Task: estimate the LAK on r²SCAN geometries result for an In atom (neighbours O at 2.09, 2.10, 2.20 and 2.25 Å; H at 1.75 Å; nearest metal In at 3.18 Å; 1.75 Å from the defect) at an O vacancy holding one H (charge -1; as H on metal; the missing O was bonded to 4 In; nearest metals In at 1.6 Å, In at 2.0 Å, In at 2.3 Å, In at 2.7 Å and In at 3.8 Å) in amorphous 4:1:1 indium-gallium-zinc oxide (remark: such values missed their lab check, which had only other elements; a learned potential made the glass; it may ionize in a larger cell; metals trap two of the electrons, and in HSE06 such forms are almost never as stable as charge +1).
Answer: ¹¹⁵In NQCC (C_Q) -341 MHz and asymmetry parameter η of the electric field gradient tensor 0.65